formula; symmetry; method; real part of the dielectric constant at a wavelength of 633 nm; ε″(633 nm)
CaPt2O4; P42/mmc; r²SCAN; -1.5; 2.8
ScHf2N3; P-3m1; r²SCAN; -9.7; 1.4
CaPd7Bi2; I4/mmm; r²SCAN; -2.0; 23
La2Ag2In; Cmmm; r²SCAN; -4.9; 18
MnP-type rhodium monoarsenide; -; r²SCAN; 11; 22
La3Rh2Sn7; Cmmm; r²SCAN; 0.93; 21
Ag6ZnSb; P-1; r²SCAN; -12; 21
La4GeTeS2; P2/m; r2SCAN+rVV10; 2.5; 6.2
Mn2VGa; P4/mmm; r²SCAN; 6.5; 21
Zr3TiCu2; P4/mmm; r²SCAN; -6.2; 19
Y2Sc2CSb2; I4/mmm; r²SCAN; 5.5; 8.1
Mg2NiGe2; C2/m; r²SCAN; 5.6; 19
Zr4RhZn; I422; r²SCAN; -6.7; 19
Ca2Cu3AgGa4; P-4m2; r²SCAN; -18; 14
Rh4InBi12; Im-3; r2SCAN+rVV10; -0.90; 34
LaBiS; I4/mmm; r2SCAN+rVV10; 3.3; 5.2
Ag2InAl; P4/mmm; r²SCAN; -20; 16
Y4SiTe2S; P2/m; r2SCAN+rVV10; 4.1; 9.0
Ti4MoGa3; I4/mmm; r²SCAN; 6.4; 28
Sc8As3PTe4; R-3m; r²SCAN; 6.4; 8.6
Sr4NiSb3O12; Im-3m; r2SCAN+U; 2.3; 1.4
Ti3MoIr2; Cmmm; r²SCAN; 6.3; 41
Ru2CuZn; P4mm; r²SCAN; 2.8; 39
Ca2NiIr3Si4; P-4m2; r²SCAN; -11; 13
Fe3Co2; R-3m; r²SCAN; -1.9; 16
Ti4NbAl3; P4/mmm; r²SCAN; 0.84; 31
anti-ThCr2Si2-type La2BiO2; -; r²SCAN; 2.6; 0.33
La2IrAl8; P4/mmm; r²SCAN; -0.52; 24
Au2GaBi; R-3m; r²SCAN; -23; 19
PrCuSi; P63/mmc; r²SCAN; -1.2; 9.3
Mg3Zn2Ga; Cmmm; r²SCAN; -24; 9.5
Ba4Mg3In; P4/mmm; r²SCAN; -3.0; 14